DFT results

Crystal	Symmetry	Theory	Result
La<sub>4</sub>Ga<sub>2</sub>P (lanthanum gallium phosphide)	C2/m	r²SCAN	average volume of lanthanum atoms by Bader partitioning 28.2 Å3; average volume of gallium atoms by Bader partitioning 33.6 Å3; average volume of phosphorus atoms by Bader partitioning 31.2 Å3
intermetallic Fe<sub>4</sub>Pt<sub>5</sub>	I4/mmm	r²SCAN	Re(ε) at 633 nm -5.6; imaginary permittivity ε″ at 633 nm 33